Computed values

At the MACE-MPA-0 (machine-learned potential) level, scandium carbide (Sc3C2) in #164 (at 10 GPa) (remark: doubtful: it relaxed to a cell whose proportions differ from the given one's by over 8%) shows a cell volume per atom of 14 A^3/atom.

At the rVV10 level, AuInTe2 in P1 shows a GH of 9.68 GPa, a VRH Young's modulus of 25.93 GPa, a max. Γ phonon freq. (computed cell) of 163.7 cm⁻¹ and a Poisson's ratio (Hill) of 0.340.

At the DFT-LDA level, Cd3Zn2Se2Te3 in #160 (remark: doubtful: it includes the strain energy of another functional's geometry) shows an E_f of -0.4 eV per atom.

According to r²SCAN, Z phase (NbCrN) (+4.5% shear strain between [100] and [001]) has a calculated VBM–CBM gap of 0.0 eV.